Computed values

## reaction Ru(acac)2(CO)2* → Ru(CH3C(O)CHC(CH2)O)(acac)(CO)2* + H* on Ru(0001) precovered with 1.9 acac per nm², 1.59 nm² cell, acac: acetylacetonate
RPBE//rev-vdW-DF2 results
difference in gas-referenced transition-state energy between the covered and clean surfaces (covered − clean): 1.85 eV

## amorphous InGaZnO4 of low density (5.53 g/cm³), In atom (bonded to 5 O at 2.05 to 2.29 Å), defect-free, quenched sample 5
HSE06 on r²SCAN geometries results
remark: such values missed their lab check, which had only other elements; a learned potential made the glass
¹¹⁵In NQCC (C_Q): -263 MHz

## a-HfO₂ with a surface OH coverage of 6.7 per nm², reaction [C2H3O2]* + Hf(OtBu)4 → OtBu* + [C2H3O2]Hf(OtBu)3* (Hf(OtBu)4 = tetrakis(tert-butoxo)hafnium) at a full inhibitor layer of acetic acid (bound by AcOH + OH* → C2H3O2* + H2O; 6.7 per nm²), less one molecule per cell,, 1.19 nm² supercell, gas pressure 10 Pa
transition-state theory on HSE06-D3(BJ)//r²SCAN+rVV10 results
remark: not checked against measurements; crowded by its periodic images; from a constrained structure, not a true saddle; one patch of a glass that a learned potential made; other bonds change too; with estimated vibrations
common logarithm of the forward reaction rate coefficient (per second, from the adsorbed state) at 250 °C: -6.7

## pyridine adsorbed on bare RuO2(110), coverage 0.85 per nm², intact
r²SCAN+rVV10 results
remark: the slab's magnetism is unchecked; the slab's magnetism is probably much exaggerated
Bader net charge on the adsorbed molecule or its fragments: 0.18 e
adsorbate-induced work function change: -1.28 eV
adsorbate spin magnetic moment from Hirshfeld partitioning (absolute value): 0.01 μ_B

## α-cristobalite SiO₂(101) surface with 4.9 single silanol groups per nm², Br atom (in Br3Hf; bonded to Hf; accepting an H bond from O; one of 3 alike) of the adsorbed product of the step O-H* + HfBr4 → O-HfBr3* + HBr, surface concentration Γ = 0.61 nm⁻²
HSE06 ΔSCF on r²SCAN+rVV10 geometries results
remark: not checked against measurements; the product may have lower forms
EB(Br 3d5/2) − EB(Br 3d5/2, Br bonded to Hf in HfBr₄ gas): -1.16 eV

## NH₂O⁻-induced Si–Si cleavage of SiH₂(SiH₃)-SiH₃ in water (cluster model for Si), plus 3 explicit H2O, etchant conc. 1 M, proceeding associatively
r²SCAN-D4/SMD//B3LYP-D4 results
remark: this method missed its lab check
G_rel of the product complex (25 °C, reference: infinitely separated reactants): -49.1 kJ mol⁻¹

## subsurface interstitial H under the Pt(111) surface, 2.1 H atoms/nm², most stable site up to 2.15 Å deep
RPBE on rescaled rev-vdW-DF2 geometries results
remark: the same calculation in rev-vdW-DF2 missed its lab check on pure metals
dissociative absorption energy of gaseous H₂ per H atom (negative for exothermic uptake): 0.42 eV
E − E(H on surface): 0.77 eV

## gas-phase ligand-exchange intermediate (reactants BCl₃ + BH₃, products BHCl₂ + BH₂Cl), singlet state, old and new bonds both present
PW6B95-D3(BJ)//ωB97X-D3(BJ) results
remark: not checked against measurements
ΔH(298 K) relative to separated reactants: -48.4 kJ mol⁻¹

## Sc3Ni2Si3 (Cmcm), r2SCAN structure, axes a < b < c
PBEsol results
ρ₀λ product along a (constant mean free path approximation): 22.0 ×10⁻¹⁶ Ω m²
product of bulk resistivity and electron mean free path for current along b, with constant mean free path: 23.0 ×10⁻¹⁶ Ω m²
resistivity–mean free path product for transport along c, constant-λ approximation: 39.3 ×10⁻¹⁶ Ω m²
ρ0λ from the directionally averaged conductivity in the constant-mean-free-path approximation: 26.2 ×10⁻¹⁶ Ω m²

## bare molybdenum(110), reaction Mo(CO)6 → Mo(CO)5* + CO* at a full inhibitor layer of pyridine (bound by pyridine → C5H4N* + ½ H2; 4.6 per nm²), less one molecule per cell,, slab cell with a surface area of 1.54 nm²
r²SCAN+rVV10 results
q_Bader of the reacting C atom at the transition state: -0.20 e

## gaseous Ti(C6H6)2, partial pressure 10 Pa in 100 Pa of N₂
unimolecular rate theory on ωB97M(2)//PBE0-D3(BJ) results
remark: the same calculation in ωB97M-V missed its lab check on main-group rates; the fastest channel needs a change of spin, so may be far slower; far from the other functionals; a ground state's spin is unsure
log10(k_max / s⁻¹) for total one-step unimolecular decomposition at 100 °C, with k_max an upper bound: -28.9
log10(k_max / s⁻¹) for total one-step unimolecular decomposition at 200 °C, with k_max an upper bound: -18.5
log10(k_max / s⁻¹) for total one-step unimolecular decomposition at 300 °C, with k_max an upper bound: -11.7
log10(k_max / s⁻¹) for total one-step unimolecular decomposition at 400 °C, with k_max an upper bound: -7.0
temperature at which the upper bound on the total single-step unimolecular decomposition rate constant reaches 0.01 s⁻¹: 550 °C

## amorphous In-Ga oxide (In:Ga = 1:1), O atom (bonded to 2 In and 1 Ga; to 2 In and 2 Ga without the defect; 3.12 Å from the defect) at interstitial H (charge -1; as H on metal; nearest metals Ga at 1.7 Å, In at 2.0 Å, In at 2.7 Å, Ga at 3.0 Å and In at 3.6 Å)
HSE06 on r²SCAN geometries results
remark: such values missed their lab check; a learned potential made the glass; usually not the lowest form at this charge
oxygen-17 quadrupolar coupling C_Q: 5.35 MHz

## elementary step AlH₂Cl* → AlH₂* + Cl* on the Al-terminated (110) surface of γ-TiAl
harmonic transition-state theory on r²SCAN+rVV10//rev-vdW-DF2 results
remark: the same calculation in rev-vdW-DF2 missed its lab check on barriers; a bond is so stretched that an adsorbate may be little more than its pieces; the slab's lower magnetic state isn't used
log10 of the forward rate coefficient in s⁻¹ at 200 °C: 6.2
log10 of the forward rate coefficient in s⁻¹ at 300 °C: 7.3
log10 of the forward rate coefficient in s⁻¹ at 400 °C: 8.1

## NiSi (No. 62), silicon vacancy
RPBE results
remark: the same calculation in r2SCAN missed its lab check on diffusion in compounds
effective defect formation energy in the stoichiometric compound at 300 °C: 1.26 eV

## dissociation step *CNH → *NH + *C on the Al-terminated (100) facet of RuAl
r²SCAN+rVV10//rev-vdW-DF2 results
remark: not checked against measurements
reaction energy with each species adsorbed separately: 0.26 eV

## hydroxylated monoclinic ZrO₂ (1̄11) surface with a bridging OH density of 4.5 nm⁻², reaction OH* + BuPO3H2 → O2P(OH)Bu* + H2O (BuPO3H2 = butylphosphonic acid), 1.33 nm² supercell, gas pressure 10 Pa
transition-state theory on ωB97M-V//r²SCAN+rVV10 results
remark: not checked against measurements; an upper limit; with estimated vibrations
EA (Arrhenius) for volatile product desorption at 250 °C: 1.36 eV
log10 of the desorption rate constant of the gaseous product in s⁻¹ at 250 °C: 3.3

## gas-phase reaction Zn(iPr)2 → ZnH(iPr) + propene
CCSD(T)//PBE0-D3(BJ) results
remark: not checked against measurements
heat of reaction at 298 K (ΔH, negative if exothermic): 89.6 kJ mol⁻¹

## TiSi₂ (No. 70), C atoms dispersed at random in the lattice interstices, c = 11.9/100 per lattice site, no phonons, direction-averaged
LDA + Kubo-Greenwood on PBEsol geometries results
remark: not checked against measurements; a cell changed shape, which a film might not allow
ρ0: 207 μΩ-cm
ratio of residual resistivity ρ0 to defect content: 17 μΩ cm per % of sites

## Ta (No. 229), Sn solute substituting for Ta at the edge dislocation with Burgers vector 1/2⟨111⟩, Burgers vector b = 1/2⟨111⟩, ξ = ⟨112⟩, glide on (110), linear defect density of 1 per 8.0 Å
PBEsol results
remark: the same calculation in r2SCAN missed its lab check
Eb to the dislocation, positive if attractive: 0.20 eV

## Si₂H₆ on Si-precovered Rh(111) (9.9 Si/nm²), lateral cell area: 1.01 nm²
optB88-vdW//rev-vdW-DF2 results
remark: the same calculation in rev-vdW-DF2 missed its lab check on clean surfaces
adsorption energy E_ads (negative = bound): -0.46 eV

## Ca-Si co-doped wurtzite GaN with 12.5% Ca and 12.5% Si on the cation sites, unstressed single-domain crystal, disorder represented by a single Ga₃₆Ca₆Si₆N₄₈ quasirandom cell
r2SCAN results
remark: not checked against measurements
elastic stiffness C11: 293 GPa
elastic stiffness C12: 124 GPa
elastic stiffness C13: 100 GPa
elastic stiffness C33: 316 GPa
elastic stiffness C44: 81 GPa

## transition state for C diffusion into Si-terminated IrSi(011), axes b < a < c, 1.3 C atoms/nm², between its most stable site up to 2.15 Å deep and that 2.15 to 4.3 Å deep
rev-vdW-DF2 results
remark: a whole plane shifted sideways, so it may depend on the slab's size
Δz of C from the topmost clean-surface atoms (positive outward): -4.48 angstrom
nearest C–Si separation: 1.78 angstrom
nearest C–Ir separation: 1.89 angstrom
q_Bader(C): -1.05 e

## 4H-SiC, defect pair of a substitutional nitrogen impurity at the carbon site and a substitutional boron impurity at the silicon site, 4H phase, 0 charge state, C_3v configuration
PBEsol at r²SCAN's lattice results
average B–C bond length over 3 bonds to the defect B: 1.660 angstrom
average N–Si bond length over 3 bonds to the defect N: 1.818 angstrom

## Si-terminated tetragonal MoSi₂(112) with Rh substituted for one first-layer Si atom, optimized geometry has Rh off its nominal site
rev-vdW-DF2 results
Δz of Rh from the topmost clean-surface atoms (positive outward): 0.04 angstrom
shift of Rh from its lattice site: 0.84 angstrom
nearest Rh–Si separation: 2.33 angstrom
nearest Rh–Mo separation: 2.60 angstrom
q_Bader(Rh): -0.78 e
maximum displacement of the host atoms: 0.84 angstrom

## Ga substituting for Te in free-standing monolayer 2H-MoTe₂
r²SCAN+rVV10 results
remark: such values missed their lab check
(+/0) thermodynamic transition level above the valence band edge: -0.18 eV
(+/0) thermodynamic transition level below the conduction band edge: 1.35 eV
vacuum-aligned ε(+1/0): -5.25 eV
(0/−) thermodynamic transition level above the valence band edge: 0.55 eV
(0/−) thermodynamic transition level below the conduction band edge: 0.63 eV
vacuum-aligned ε(0/-1): -4.53 eV

## gaseous Al(CF3)Cl, name: chloro(trifluoromethyl)aluminium
binary-encounter-Bethe (BEB) theory on Hartree-Fock orbitals with an ωB97M-V threshold results
remark: not checked against measurements
peak electron-impact TICS: 9.68 Å²
electron energy at the peak of the ionisation cross section: 88 eV

## [TiO(C₂H₂O₄)(H₂O)₄]²⁺ = [Ti(C₂O₄)(OH)(H₂O)₃]⁺ + H₂O + H⁺ (aqueous), ligand, in any protonation state: oxalate
r²SCAN-D4/SMD//B3LYP-D4 with 12 explicit outer waters results
remark: the same calculation in ωB97M-V/SMD missed its lab check; the method's mean absolute error on like measurements is 2.6 log units; a structure keeps a stray imaginary mode
pKa (25 °C): -6.8

## one adsorbed Cu atom at an A-type step (square microfacet) of Cu(111) with an alternating Cu–In step edge
RPBE results
remark: the same calculation in r2SCAN+rVV10 missed its lab check on barriers; the adatom is metastable, as it's lower once it enters or rearranges the surface; the added element's arrangement is assumed
Ea for hopping on the upper terrace: 0.052 eV
Ed for hopping along the lower side of the step edge: 0.262 eV
activation energy for hopping down over the step edge, starting at the upper edge: 0.453 eV
Ehrlich–Schwoebel barrier for hopping (step-descent saddle energy minus terrace saddle energy): 0.322 eV
activation energy for step descent via the exchange mechanism, starting at the upper edge: 0.180 eV
Schwoebel barrier for exchange at the step edge (descent saddle less terrace saddle): 0.049 eV

## amorphous multicomponent oxide with In, Ga and Zn cations in a mole ratio of 2:1:3, Ga atom (bonded to 4 O at 1.82 to 1.88 Å), defect-free, melt-quenched sample 1
LAK on r²SCAN geometries results
remark: such values missed their lab check; a learned potential made the glass
⁷¹Ga quadrupole coupling C_Q (eQV_zz/h): 15.4 MHz

## reaction Ni(tmeda)Cl2* + Si* → Ni(tmeda)Cl* + SiCl* on Ni-terminated δ-Ni2Si(100) (axes b < a < c), tmeda: tetramethylethylenediamine
harmonic transition-state theory on optB88-vdW//rev-vdW-DF2 results
remark: the same calculation in rev-vdW-DF2 missed its lab check on barriers; the surface itself rearranges
200 °C forward rate constant per site at unit coverages, log10(k/s⁻¹): 5.0
300 °C forward rate constant per site at unit coverages, log10(k/s⁻¹): 6.5
400 °C forward rate constant per site at unit coverages, log10(k/s⁻¹): 7.5
log10 of the backward rate constant in site⁻¹ s⁻¹ at 300 °C and unit coverages: -3.4

## F ligand loss on Al/Ir-terminated IrAl(110) (Al(N(CH₃)₂)F₂* → Al(N(CH₃)₂)F* + F*)
r²SCAN+rVV10//rev-vdW-DF2 results
remark: the same calculation in rev-vdW-DF2 missed its lab check
intrinsic activation energy of the surface step, from the adsorbed reactant: 1.00 eV
apparent activation energy relative to the gas-phase reactant: -1.90 eV

## 3C-SiC (F-43m) with Bi on 1.56% of the Si sites (7.6×10²⁰ cm⁻³), periodic array of neutral dopants, at the undoped r2SCAN lattice, no spin-orbit coupling
LAK on r²SCAN geometries results
remark: not checked against measurements
εF − εc: 0.402 eV